Calculated properties

optB88-vdW//rev-vdW-DF2 run on SiH3OH(a) → SiH3(a) + OH(a) on the molybdenum (110) surface (remark: the same calculation in rev-vdW-DF2 missed its lab check; it probably has a faster way to split) finished: energy barrier for the surface reaction from the adsorbed initial state = 0.58 eV, apparent activation barrier, referenced to the gas-phase reactant = -1.82 eV
rev-vdW-DF2 run on Cp–SiI2 bond cleavage in adsorbed cyclo[CH(SiI2)CHCHCHCH] on Si-terminated tetragonal MoSi2(112) (both fragments adsorbed) (remark: this method missed its lab check; the surface itself rearranges) finished: energy barrier for the surface reaction from the adsorbed initial state = 1.13 eV
optB88-vdW//rev-vdW-DF2 run on cleavage of SiCl2CH3* into CH3* and SiCl2* on δ-Ni2Si(100) terminated by Ni (axis convention b < a < c) (remark: the same calculation in rev-vdW-DF2 missed its lab check) finished: energy barrier for the surface reaction from the adsorbed initial state = 0.86 eV
RPBE//rev-vdW-DF2 run on reaction dmbd* → CH3C(CH)C(CH2)CH3* + H* on Ru(10-11), dmbd: 2,3-dimethylbutadiene finished: energy barrier for the surface reaction from the adsorbed initial state = 0.53 eV, apparent activation barrier, referenced to the gas-phase reactant = -0.51 eV
optB88-vdW//rev-vdW-DF2 run on the reaction NH3* → NH2* + H* on Ni(111) (remark: the same calculation in rev-vdW-DF2 missed its lab check) finished: energy barrier for the surface reaction from the adsorbed initial state = 1.32 eV, apparent activation barrier, referenced to the gas-phase reactant = 0.33 eV
r2SCAN+rVV10//rev-vdW-DF2 run on BH* → B* + H* on Cu(111) (remark: the same calculation in rev-vdW-DF2 missed its lab check) finished: energy barrier for the surface reaction from the adsorbed initial state = 1.20 eV
optB88-vdW//rev-vdW-DF2 run on reaction HCl* → Cl* + H* on Si-terminated C54-TiSi2(111) precovered with 10.3 Cl per nm², slab cell with a surface area of 1.36 nm² (remark: the same calculation in rev-vdW-DF2 missed its lab check on clean surfaces' barriers; the surface itself rearranges; the layer rearranges into a lower form than its reference; an adsorbed state may be short-lived; the layer has a lower arrangement that the search missed; counts from the reactant's rearranged layer; may include a further rebuilding of the surface; the saddle is mainly another motion than the bond's breaking) finished: energy barrier for the surface reaction from the adsorbed initial state = 0.72 eV, reverse barrier height, E_b,rev, from products at infinite separation on the surface = 1.37 eV
rev-vdW-DF2 run on dissociation of adsorbed CCNH2 into adsorbed CCNH and H on the Ni/Si-terminated NiSi(111) surface (remark: this method missed its lab check) finished: energy barrier for the surface reaction from the adsorbed initial state = 1.05 eV